First-principles data

r2SCAN+rVV10 predicts that C6H4N2S4 (No. 14) has a G of 7 GPa and a modulus of elasticity of 18 GPa.

r2SCAN+rVV10 gives a (11-23)-oriented surface of AsSb2Te (No. 166) a specific surface energy of 0.34 J m-2.

DFT (r2SCAN) predicts that GdInNi4 (No. 216) (face: (1 0 0)) has an E_surf of the energetically most favourable (100) termination of 1.24 J m-2.

DFT (r2SCAN) predicts that a (321)-oriented surface of Au4Cd2Sr (No. 139) has a specific surface energy of 0.81 J m-2.

r2SCAN+rVV10 gives a (130)-oriented surface of Cs2MgTe2 (No. 72) a specific surface energy of 0.23 J m-2.

r2SCAN+rVV10 gives maricite-type AgMnO4V a theoretical density of 5.41 g/cm3, a ΔE vs. competing phases of 79 meV atom⁻¹ and an E_coh per atom of 5.26 eV per atom.

DFT (r2SCAN) gives Ba5In4Bi5 (P4nc) a cell volume per atom of 37.2 Å³ per atom.

DFT (r2SCAN) predicts that As5GeZr3 (No. 6) has a theoretical density of 6.97 g/cm3, a ΔE vs. competing phases of 13 meV atom⁻¹, an E_coh per atom of 4.84 eV per atom and a DOS at the Fermi level of 0.20 per eV per atom.

r2SCAN+U predicts that the (110) surface of BaSrNiWO6 (F-43m) has a specific surface energy of 1.09 J m-2.

DFT (r2SCAN) predicts that Au3Li2Sm (No. 194) has a bulk modulus B_0 of 70 GPa.

DFT (r2SCAN) predicts that a (331)-oriented surface of ordered W0.75Mo0.25 (No. 225) has a specific surface energy of 3.63 J m-2.

RPBE gives a (111)-oriented surface of Mg3Ni2Ti (No. 227) an E_ad of C using RPBE of 1.89 eV.

DFT (r2SCAN) gives Ga2Mg2N4Sr (No. 83) a cell volume per atom of 12.8 Å³ per atom.

DFT (r2SCAN) predicts that a (113)-oriented surface of MgPd5Sb (No. 123) has a specific surface energy of 1.37 J m-2.

DFT (r2SCAN) predicts that Hg6K2Sn (No. 164) has an E_form of -0.23 eV per atom.

r2SCAN+rVV10 gives P2Se6Sr2 (No. 14) an E_form of -1.14 eV per atom.